Compound, System, Theory, Remark, Result
"2H-WSe2:Sn (P63/mmc, [Sn] = 6.7×10²⁰ cm⁻³, 4.17% of W sites)", "layered bulk crystal, neutral dopants repeated periodically, lattice constants of the undoped crystal (r2SCAN+rVV10), site symmetry -6m2, SOC excluded", TASK on r2SCAN+rVV10 geometries, "not checked against measurements; another form is close in energy, and other methods may prefer it", total spin moment per impurity 2 μB; local spin moment m_Sn 0.01 μB; magnetic moment on the neighbours of Sn 0.00 μB
4H-SiC (P63mc) with Be on 6.25% of the Si sites (3.0×10²¹ cm⁻³), "periodic array of neutral dopants, site beside 4 C (hexagonal), at the undoped r2SCAN lattice, site symmetry 3m, no spin-orbit coupling", r2SCAN, "not checked against measurements; another form is close in energy, and other methods may prefer it; its carriers are neither clearly free nor bound", total spin moment per impurity 0.46 μB; local spin moment m_Be 0.03 μB; magnetic moment on the neighbours of Be 0.24 μB